DFT results

RbAgSe (rubidium silver selenide) (No. 194), on the lattice of KAgSe by HLE16 → computed bandgap 1.74 eV
WZrS2Se2 (No. 156), +1.6% biaxial strain in the (0001) plane, other dimensions held by HSE06 hybrid DFT → computed bandgap 0.00 eV